amorphous InGaO_x (In/Ga = 1/1), Ga atom (neighbours O at 1.83, 1.94, 2.04 and 2.10 Å; nearest metal Ga at 2.71 Å; 1.73 Å from the defect) with the most spin in its sphere at an O vacancy (charge +1; the missing O was bonded to 1 In and 2 Ga; nearest metals Ga at 1.7 Å, Ga at 1.7 Å, In at 2.6 Å, In at 3.6 Å and In at 3.9 Å) / r2SCAN (remark: a learned potential made the glass; this form is never the stable one in HSE06) / local s spin magnetization inside the PAW sphere 0.070 electrons / p spin population ρ$_{p}$ inside the atom's PAW sphere 0.084 electrons / d contribution to the atomic spin moment inside the PAW sphere 0.009 electrons
amorphous In-Ga-Zn-O (In:Ga:Zn = 1:3:2), O atom (neighbours Ga at 1.84 Å (which has 4 O), Ga at 1.88 Å (4 O), Zn at 1.96 Å (5 O); H at 2.25 Å; 2.25 Å from the defect) at interstitial H (charge 0; as H on metal; nearest metals Zn at 1.6 Å, In at 2.2 Å, Ga at 2.5 Å, Ga at 3.1 Å and Ga at 3.2 Å) / LAK on r²SCAN geometries (remark: a learned potential made the glass; the structure isn't a minimum in HSE06; this form is never the stable one in HSE06) / local s spin magnetization inside the PAW sphere 0.002 electrons / p spin population ρ$_{p}$ inside the atom's PAW sphere 0.107 electrons
amorphous InGaZnO4 (cooled at 270 K/ps), Zn atom (neighbours O at 2.01, 2.06, 2.07, 2.10 and 2.46 Å; nearest metal In at 3.05 Å; 1.76 Å from the defect) at an O vacancy (charge +1; the missing O was bonded to 2 In and 2 Zn; nearest metals Zn at 1.8 Å, In at 2.0 Å, Zn at 2.1 Å, In at 2.4 Å and Ga at 3.4 Å) / r2SCAN (remark: a learned potential made the glass; it may ionize in a larger cell; this form is never the stable one in HSE06) / local s spin magnetization inside the PAW sphere 0.015 electrons / p spin population ρ$_{p}$ inside the atom's PAW sphere 0.011 electrons / d contribution to the atomic spin moment inside the PAW sphere 0.010 electrons
amorphous In-Ga-Zn-O (In:Ga:Zn = 2:1:2), H atom (neighbours Zn at 1.78 Å (which has 4 O), In at 2.18 Å (4 O); nearest O at 2.37 and 2.42 Å) with the most spin in its sphere at an O vacancy holding two H (charge +1; as two H on metals; the missing O was bonded to 3 In and 1 Zn; nearest metals In at 2.0 Å, Zn at 2.1 Å, In at 2.3 Å, In at 2.5 Å and Zn at 3.6 Å) / r2SCAN (remark: a learned potential made the glass; the structure isn't a minimum in HSE06; this form is never the stable one in HSE06) / local s spin magnetization inside the PAW sphere 0.196 electrons
amorphous InGaO_x (In/Ga = 1/5), O atom (neighbours Ga at 1.83 Å (which has 3 O), Ga at 1.84 Å (4 O), In at 2.16 Å (5 O); 3.55 Å from the defect) at an O vacancy holding one H (charge 0; as H on metal; the missing O was bonded to 3 Ga; nearest metals Ga at 1.8 Å, Ga at 2.0 Å, Ga at 2.7 Å, Ga at 3.1 Å and Ga at 3.4 Å) / HSE06 on r²SCAN geometries (remark: a learned potential made the glass; this form is never the stable one in HSE06) / local s spin magnetization inside the PAW sphere 0.010 electrons / p spin population ρ$_{p}$ inside the atom's PAW sphere 0.058 electrons
amorphous In-Ga-Zn-O (In:Ga:Zn = 2:1:1), Zn atom (neighbours O at 1.91, 1.97, 1.97 and 2.06 Å; H at 1.80 Å; nearest metal Ga at 2.93 Å; 1.8 Å from the defect) at interstitial H (charge 0; as H on metal; nearest metals Zn at 1.8 Å, Zn at 1.9 Å, In at 2.0 Å, Zn at 2.4 Å and Ga at 3.2 Å) / LAK on r²SCAN geometries (remark: a learned potential made the glass; this form is never the stable one in HSE06) / local s spin magnetization inside the PAW sphere -0.007 electrons / p spin population ρ$_{p}$ inside the atom's PAW sphere -0.009 electrons / d contribution to the atomic spin moment inside the PAW sphere 0.073 electrons
amorphous In-Ga-Zn oxide (In:Ga:Zn = 1:4:1), In atom (neighbours O at 2.07, 2.12, 2.14, 2.14 and 2.14 Å; nearest metal Ga at 3.29 Å; 4.64 Å from the defect) at an O vacancy (charge +1; the missing O was bonded to 3 Ga; nearest metals Ga at 1.6 Å, Ga at 1.8 Å, Ga at 2.4 Å, Ga at 3.6 Å and Ga at 3.7 Å) / LAK on r²SCAN geometries (remark: a learned potential made the glass; this form is never the stable one in HSE06) / local s spin magnetization inside the PAW sphere 0.002 electrons / p spin population ρ$_{p}$ inside the atom's PAW sphere 0.002 electrons / d contribution to the atomic spin moment inside the PAW sphere 0.001 electrons
amorphous In-Ga-Zn oxide (In:Ga:Zn = 1:3:6), O atom (neighbours Ga at 1.85 Å (which has 4 O), Zn at 1.97 Å (5 O), Zn at 1.99 Å (4 O), Zn at 2.19 Å (5 O); 2.39 Å from the defect) at interstitial H (charge 0; as H on metal; nearest metals Zn at 1.8 Å, Zn at 2.4 Å, Ga at 2.7 Å, Ga at 2.8 Å and In at 3.3 Å) / r2SCAN (remark: a learned potential made the glass; the structure isn't a minimum in HSE06; this form is never the stable one in HSE06) / local s spin magnetization inside the PAW sphere 0.006 electrons / p spin population ρ$_{p}$ inside the atom's PAW sphere 0.094 electrons
amorphous GaZnO_x (Ga/Zn = 2/1), Ga atom (neighbours O at 1.86, 1.88 and 1.91 Å; nearest metal Zn at 2.81 Å; 1.92 Å from the defect) with the most spin in its sphere at an O vacancy (charge +1; the missing O was bonded to 2 Ga and 1 Zn; nearest metals Ga at 1.9 Å, Zn at 2.3 Å, Ga at 2.4 Å, Ga at 2.9 Å and Ga at 3.3 Å) / r2SCAN (remark: a learned potential made the glass; this form is never the stable one in HSE06) / local s spin magnetization inside the PAW sphere 0.132 electrons / p spin population ρ$_{p}$ inside the atom's PAW sphere 0.111 electrons / d contribution to the atomic spin moment inside the PAW sphere 0.005 electrons
non-crystalline Ga$_{2}$O$_{3}$, H atom (no metal; nearest O at 2.23 and 2.35 Å) with the most spin in its sphere at interstitial H (charge 0; as unbonded H; nearest metals Ga at 2.4 Å, Ga at 2.7 Å, Ga at 2.8 Å, Ga at 2.9 Å and Ga at 3.0 Å) / LAK on r²SCAN geometries (remark: a learned potential made the glass; this form is never the stable one in HSE06) / local s spin magnetization inside the PAW sphere 0.356 electrons
amorphous InZnO_x (In/Zn = 1/3), O atom (neighbours Zn at 2.01 Å (which has 4 O), Zn at 2.03 Å (4 O), Zn at 2.06 Å (5 O), In at 2.24 Å (4 O), Zn at 2.29 Å (5 O); 3.38 Å from the defect) at an O vacancy (charge +1; the missing O was bonded to 2 In and 2 Zn; nearest metals In at 1.8 Å, Zn at 2.3 Å, In at 2.6 Å, Zn at 3.2 Å and Zn at 3.3 Å) / r2SCAN (remark: a learned potential made the glass; it may ionize in a larger cell; this form is never the stable one in HSE06) / local s spin magnetization inside the PAW sphere 0.004 electrons / p spin population ρ$_{p}$ inside the atom's PAW sphere 0.035 electrons
amorphous GaZnO_x (Ga/Zn = 5/1), Ga atom (neighbours O at 1.92, 1.94, 1.96, 2.01 and 2.02 Å; nearest metal Ga at 3.00 Å; 3.81 Å from the defect) at an O vacancy (charge +1; the missing O was bonded to 2 Ga and 1 Zn; nearest metals Ga at 1.6 Å, Ga at 1.7 Å, Zn at 2.2 Å, Ga at 2.9 Å and Ga at 3.2 Å) / r2SCAN (remark: a learned potential made the glass; this form is never the stable one in HSE06) / local s spin magnetization inside the PAW sphere 0.004 electrons / p spin population ρ$_{p}$ inside the atom's PAW sphere 0.003 electrons / d contribution to the atomic spin moment inside the PAW sphere 0.001 electrons
amorphous In-Ga-Zn-O (In:Ga:Zn = 1:2:1), Ga atom (neighbours O at 1.85, 1.85 and 1.86 Å; nearest metal Zn at 3.05 Å; 1.82 Å from the defect) with the most spin in its sphere at an O vacancy (charge +1; the missing O was bonded to 1 In, 2 Ga and 1 Zn; nearest metals Ga at 1.8 Å, Zn at 2.3 Å, Ga at 2.4 Å, In at 2.5 Å and Ga at 3.6 Å) / r2SCAN (remark: a learned potential made the glass; this form is never the stable one in HSE06) / local s spin magnetization inside the PAW sphere 0.106 electrons / p spin population ρ$_{p}$ inside the atom's PAW sphere 0.108 electrons / d contribution to the atomic spin moment inside the PAW sphere 0.006 electrons
amorphous In-Ga-Zn-O (In:Ga:Zn = 4:1:1), O atom (neighbours Ga at 1.86 Å (which has 4 O), In at 2.10 Å (5 O), In at 2.20 Å (6 O); 2.3 Å from the defect) at interstitial H (charge 0; as H on metal; nearest metals In at 2.2 Å, In at 2.6 Å, Ga at 2.6 Å, In at 2.7 Å and In at 3.0 Å) / r2SCAN (remark: a learned potential made the glass; the structure isn't a minimum in HSE06; this form is never the stable one in HSE06) / local s spin magnetization inside the PAW sphere 0.003 electrons / p spin population ρ$_{p}$ inside the atom's PAW sphere 0.060 electrons
amorphous In-Ga-Zn-O (In:Ga:Zn = 3:2:1), Zn atom (neighbours O at 1.87, 1.91 and 2.06 Å; nearest metal Ga at 2.66 Å; 1.68 Å from the defect) at an O vacancy holding one H (charge 0; as H on metal; the missing O was bonded to 1 Ga and 3 Zn; nearest metals Zn at 1.7 Å, Ga at 1.8 Å, Zn at 2.0 Å, In at 3.2 Å and Ga at 3.5 Å) / LAK on r²SCAN geometries (remark: a learned potential made the glass; this form is never the stable one in HSE06) / local s spin magnetization inside the PAW sphere 0.034 electrons / p spin population ρ$_{p}$ inside the atom's PAW sphere 0.050 electrons / d contribution to the atomic spin moment inside the PAW sphere 0.020 electrons
amorphous In-Ga-Zn-O (In:Ga:Zn = 5:1:3), In atom (neighbours O at 2.13, 2.13, 2.17, 2.23, 2.30 and 2.51 Å; nearest metal In at 3.16 Å; 5.2 Å from the defect) at an O vacancy (charge +1; the missing O was bonded to 4 In; nearest metals In at 2.0 Å, In at 2.4 Å, In at 2.6 Å, In at 2.6 Å and Zn at 3.3 Å) / HSE06 on r²SCAN geometries (remark: a learned potential made the glass; it may ionize in a larger cell) / local s spin magnetization inside the PAW sphere 0.004 electrons / p spin population ρ$_{p}$ inside the atom's PAW sphere 0.001 electrons / d contribution to the atomic spin moment inside the PAW sphere 0.000 electrons